Within LAK on r²SCAN geometries, β-Ga2O3 (C2/m) with 4.17% Mn occupancy of the Ga sublattice (N_Mn = 1.6×10²¹ cm⁻³) (periodic array of neutral dopants, site beside 6 O, at the undoped r2SCAN lattice, site symmetry m, no spin-orbit coupling) (remark: not checked against measurements; another form is close in energy, and other methods may prefer it) is found to have a mean energy of the second-lowest minority-spin Mn d level in the conduction band above the valence band edge of 5.30 eV, a minimum of the second-lowest minority-spin Mn d-derived conduction-band level relative to the valence band maximum of 5.10 eV, a top of the second-lowest minority-spin Mn d level in the conduction band above the valence band edge of 5.41 eV, a filling of the second minority-spin Mn d level counted up from the lowest, in the conduction band of 0.0 % and a Mn character of the second-lowest minority-spin Mn-d level in the CB of 65 %.